| Compound | Space group | System | Functional | Result |
|---|---|---|---|---|
| Bi<sub>4</sub>STe<sub>5</sub> | Cm, #8 | - | MACE-MPA-0+D3(BJ) (machine-learned potential) | formation energy from the elements -0.27 eV per atom |
| Zr2FeAs2 | P63/mmc | - | revTPSS | mean density of states in a window of roughly ±0.2 eV centred on E<sub>F</sub> 0.511 states/eV per atom |
| In<sub>7</sub>N<sub>3</sub>Sb<sub>2</sub>As<sub>2</sub> | P1, #1 | external pressure of 1.5 GPa | GGA-PBEsol | V/N 22.5 A^3/atom |
| HfMnAu<sub>6</sub> | C2/m, #12 | - | PET-OMat-S (machine-learned potential) | Voigt–Reuss–Hill shear modulus 31.73 GPa; Young's modulus E in the Hill approximation 88.31 GPa; Poisson's ratio (Voigt–Reuss–Hill average) 0.391; longitudinal acoustic velocity (polycrystalline average) 3.282 km s⁻¹; S-wave velocity of the polycrystalline material 1.386 km s⁻¹; Debye characteristic temperature from elastic data 178.8 K |